Task: estimate the r²SCAN result for a substitutional S impurity at the O site in beta-gallia [#12] (+2 charge state, on the oxygen site with 3 gallium neighbors between 1.84 and 1.94 Å) (remark: such values missed their lab check, which had only other elements).
Answer: initial-state Ga 2p core-level binding energy shift relative to the pristine crystal for an atom 4.3 Å from the defect center 1.09 eV